Computed values

Q: What does DD-r²SCAN + one-dimensional multiphonon theory with HSE06 coupling give for Co in an interstitial position in 4H-carborundum in P63mc (μ_tot(q = +1) = 2 μB, μ_tot(q = 0) = 1 μB, q = 0 in a metastable atomic configuration) (remark: one charge is never the lowest (negative U); one vibration describes it poorly; from an extrapolated curve; other routes probably dominate; such values missed their lab check badly, and real capture can be far faster)?
A: The σn (direct multiphonon, 300 K, q = +1) is 2.4e-14 cm².

Q: What does r²SCAN + one-dimensional multiphonon theory with HSE06 coupling give for H in an interstitial position paired with a substitutional F impurity at the O site in monoclinic hafnium dioxide in P21/c (O site with 3 Hf ligands, mean bond length 2.08 Å, net spin moment 0 μB when the charge is +2 and 1 μB when it is +1) (remark: one charge is never the lowest (negative U); the pair isn't bound at some charges; from an extrapolated curve; near or past the s-wave limit, so it only shows fast capture; such values missed their lab check badly, and real capture can be far faster)?
A: The σn (direct multiphonon, 300 K, q = +2) is 1.8e-13 cm².

Q: What does HSE06 + one-dimensional multiphonon theory give for a substitutional Ta impurity at the Si site in β-trisilicon tetranitride (spin magnetic moments of 0 and 1 μB in charge states +1 and 0, respectively) (remark: other routes probably dominate; such values missed their lab check badly, and real capture can be far faster)?
A: The σn (direct multiphonon, 300 K, q = +1) is 3.9e-22 cm², the σn (direct multiphonon, 150 K, q = +1) is 2.5e-22 cm², the σn (direct multiphonon, 450 K, q = +1) is 1.1e-21 cm², the electron capture coefficient Cn at 300 K by direct multiphonon capture, initial charge state +1 is 5.4e-15 cm³/s and the thermal activation energy of σn near 300 K, electron capture at q = +1 is 0.04 eV.

Q: What does HSE06 + one-dimensional multiphonon theory give for a substitutional Mn impurity at the Zn site in zincite (zinc(II) oxide) (spin magnetic moments of 4 and 5 μB in charge states +1 and 0, respectively) (remark: the carrier changes its orbital on the way; from an extrapolated curve; such values missed their lab check badly, and real capture can be far faster)?
A: The hole-capture cross section of the 0 charge state at 300 K, direct multiphonon process is 1.1e-14 cm², the hole-capture cross section of the 0 charge state at 150 K, direct multiphonon process is 1.8e-14 cm², the hole-capture cross section of the 0 charge state at 450 K, direct multiphonon process is 7.7e-15 cm², the direct multiphonon rate coefficient for hole capture at T = 300 K into the defect with initial charge q = 0 is 9.7e-08 cm³/s and the apparent activation energy Eσ for hole capture at charge 0, from the cross-section near 300 K is -0.02 eV.

Task: estimate the r²SCAN + one-dimensional multiphonon theory with HSE06 coupling result for F in an interstitial position in indium gallium zinc oxide in P2/m (no cation disorder, net spin moment per supercell 1 μB in charge state 0 and 0 μB in charge state -1) (remark: other routes probably dominate; such values missed their lab check badly, and real capture can be far faster).
Answer: σn (direct multiphonon, 300 K, q = 0) 5.5e-17 cm²

Q: What does r²SCAN + one-dimensional multiphonon theory with HSE06 coupling give for Ge on N's site in wurtzite AlN in P63mc (net spin 2 μB at charge +1 and 1 μB at charge 0) (remark: from an extrapolated curve; other routes probably dominate; depends on where the coupling is taken; such values missed their lab check badly, and real capture can be far faster)?
A: The hole-capture cross section of the 0 charge state at 300 K, direct multiphonon process is 9.8e-20 cm².

Task: estimate the r²SCAN + one-dimensional multiphonon theory with HSE06 coupling result for a substitutional Co impurity at the Ga site in wurtzite gallium(III) nitride (spin magnetic moments of 5 and 4 μB in charge states +1 and 0, respectively) (remark: such values missed their lab check badly, and real capture can be far faster).
Answer: hole-capture cross section of the 0 charge state at 300 K, direct multiphonon process 1.6e-17 cm²

Q: What does DD-r²SCAN + one-dimensional multiphonon theory with HSE06 coupling give for a substitutional Zn atom in c-elemental silicon (spin magnetic moments of 1 and 0 μB in charge states -1 and -2, respectively) (remark: the carrier changes its orbital on the way; this level is far from its measurements; other routes probably dominate; such values missed their lab check badly, and real capture can be far faster)?
A: The σn (direct multiphonon, 300 K, q = -1) is 7.5e-20 cm².

Task: estimate the r²SCAN + one-dimensional multiphonon theory with HSE06 coupling result for a substitutional Cu impurity at the Hf site in hafnium zirconate in Pc (spin magnetic moments of 1 and 0 μB in charge states -2 and -3, respectively) (remark: one vibration describes it poorly; such values missed their lab check badly, and real capture can be far faster).
Answer: σn (direct multiphonon, 300 K, q = -2) 1.1e-19 cm²

Q: What does DD-r²SCAN + one-dimensional multiphonon theory with HSE06 coupling give for Rh on Ge's site in diamond-cubic Ge in Fd-3m (net spin 0 μB at charge +1 and 1 μB at charge 0) (remark: the carrier changes its orbital on the way; from an extrapolated curve; such values missed their lab check badly, and real capture can be far faster)?
A: The hole-capture cross section of the 0 charge state at 300 K, direct multiphonon process is 2e-15 cm².

Q: What does r²SCAN + one-dimensional multiphonon theory with HSE06 coupling give for N in an interstitial position in beta-gallia (μ_tot(q = +1) = 2 μB, μ_tot(q = 0) = 1 μB, q = +1 in a metastable atomic configuration) (remark: from an extrapolated curve; other routes probably dominate; depends on where the coupling is taken; such values missed their lab check badly, and real capture can be far faster)?
A: The σn (direct multiphonon, 300 K, q = +1) is 3.9e-15 cm².